Computed values

Formula, Space group, Functional, Conduction-band effective mass [m_0]
As3PS6, P2_1, r2SCAN+D3(BJ), 1.28
SrMgTe2, R-3m, GLLB-SC, 0.39
RbLiSe (rubidium lithium selenide), P-6m2, LMBJ, 0.39
CsPb2F5 (cesium lead fluoride), I4/mmm, WC, 0.42